Computed values

zircon-type hafnium silicate, Si-on-Hf antisite complexed with a Si-on-Hf antisite, charge -1, spin 1/2, about C1 symmetry, nucleus: O with 2 Si at 1.68 to 1.79 Å and 1 Hf at 2.27 Å, 1.79 Å from the atom with the most spin / HSE06 hybrid DFT (remark: this charge is never the stable one) / smallest-magnitude principal value of the ¹⁷O hyperfine tensor -24.8 MHz / ¹⁷O HFC principal value A$_{ii}$ (second largest in magnitude) -25.0 MHz / principal component of A(¹⁷O) with the largest absolute value -50.8 MHz / core correction A$_{1c}$ to the ¹⁷O Fermi-contact hyperfine coupling 6.36 MHz
single Zr impurity on a subsurface Co site 1.9 Å deep in ferromagnetic Co(0001) / rev-vdW-DF2 / vertical offset of Zr above the highest atoms of the clean substrate -1.83 Å / deviation of the zirconium atom from the regular lattice position 0.11 Å / shortest Zr–Co distance 2.54 Å / q$_{Bader}$(Zr) 1.29 e / net change in the slab magnetic moment -4.4 Bohr magnetons / largest atomic displacement in the host lattice 0.25 Å
gaseous NH3, name: ammonia / G0W0@ωB97X-D3(BJ)//ωB97X-D3(BJ) (remark: not checked against measurements) / binding energy of occupied level 3, counted from the highest, with levels of like energy grouped 27.7 eV
the reaction ZrBr3* → ZrBr2* + Br* on Al-terminated D023-ZrAl3(110) / RPBE//rev-vdW-DF2 / activation energy from the adsorbed reactant 0.19 eV
isolated Ni atom on a MoS$_{2}$ monolayer under 3% in-plane biaxial tensile strain / rev-vdW-DF2 (remark: the same calculation in r2SCAN+rVV10 missed its lab check on metal adatoms; the program warned about an electronic state) / E$_{b}$ of the adatom relative to the free atom (negative = bound) -3.540 eV
Ge (germanium), In at a substitutional site complexed with Al at a substitutional site, spin magnetic moments of 0 and 1 μB in charge states 0 and -1, respectively / HISS + one-dimensional multiphonon theory with HSE06 coupling (remark: the pair isn't bound at some charges; from an extrapolated curve; near or past the s-wave limit, so it only shows fast capture; such values missed their lab check badly, and real capture can be far faster) / hole capture cross section by direct multiphonon emission at room temperature for the defect in charge state -1 2.8e-13 cm²
vapor-phase ligand metathesis of WBr5 with AlCl3 giving WBr4Cl and AlBrCl2 / PW6B95-D3(BJ)//ωB97X-D3(BJ) (remark: not checked against measurements; strong spin-orbit coupling is left out) / Δ$_{r}$H(298 K) 3.1 kJ mol⁻¹
4H-silicon carbide, Si-on-C antisite complexed with Mg substituting for Si, 4H polytype, charge +3, spin 1/2, on the quasi-cubic site of C and the quasi-cubic site of Si, about Cs symmetry, nucleus: Mg with 3 C at 2.15 to 2.52 Å and 3 Si at 2.37 to 2.39 Å, part of the defect, 2.37 Å from the atom with the most spin / r2SCAN on HSE06 geometries / site spin magnetisation (Voronoi-cell integration) 0.132 electrons
amorphous gallium zinc oxide with an atomic Ga:Zn ratio of 1:5, O atom (of a hydroxyl; neighbours Zn at 2.05 Å (which has 4 O), Zn at 2.13 Å (4 O), Zn at 2.47 Å (5 O); H at 0.965 Å; 0.97 Å from the defect) at interstitial H (charge -1; as a hydroxyl; nearest metals Zn at 2.4 Å, Zn at 2.6 Å, Zn at 2.7 Å, Zn at 2.7 Å and Zn at 2.7 Å) / r2SCAN ΔSCF (remark: a learned potential made the glass; metals trap two of the electrons, and in HSE06 such forms are almost never as stable as charge +1; includes a lasting rearrangement of the glass; without the cell's charged background, about 0.2 eV higher per unit of positive charge) / O 1s chemical shift in binding energy, referenced to the average of all O sites in the defect-free film 0.75 eV
amorphous In-Zn oxide (In:Zn = 1:1), In atom (neighbours O at 2.11, 2.12, 2.15 and 2.15 Å; H at 1.88 Å; nearest metal In at 3.19 Å; 1.88 Å from the defect) at interstitial H (charge -1; as H on metal; nearest metals In at 1.9 Å, In at 2.0 Å, In at 2.6 Å, In at 3.2 Å and In at 3.5 Å) / r2SCAN meta-GGA (remark: such values missed their lab check, which had only other elements; a learned potential made the glass; usually not the lowest form at this charge) / QCC C_Q for In-115 185 MHz / η$_{Q}$ 0.13
amorphous InGaZnO$_{4}$ with 6.9 OH/nm², band of the Ga-O stretch of OH bonded to two Ga (the higher in wavenumber of 2 such; one mode per cell) at the reacting site after the step O-GaMe2* + H2O → O-GaMe(OH)* + CH4 (earlier: GaMe3 binds at O-H and loses Me as CH4), lateral cell size 1.2 nm² / rev-vdW-DF2 (remark: not checked against measurements; one small patch, and a learned potential made the glass; the product may have lower forms) / IR intensity per cell with the field normal to the surface 0.9 km/mol
amorphous gallium zinc oxide with an atomic Ga:Zn ratio of 1:2, Zn atom (neighbours O at 1.90, 1.94 and 2.09 Å; H at 1.68 Å; nearest metal Zn at 3.04 Å; 1.68 Å from the defect) at an O vacancy holding one H (charge +1; as H on metal; the missing O was bonded to 1 Ga and 3 Zn; nearest metals Zn at 1.7 Å, Zn at 2.3 Å, Zn at 2.5 Å, Zn at 2.6 Å and Ga at 3.3 Å) / r2SCAN ΔSCF (remark: not checked against measurements; a learned potential made the glass; includes a lasting rearrangement of the glass; without the cell's charged background, about 0.2 eV higher per unit of positive charge) / Zn 2p chemical shift in binding energy, referenced to the average of all Zn sites in the defect-free film -0.03 eV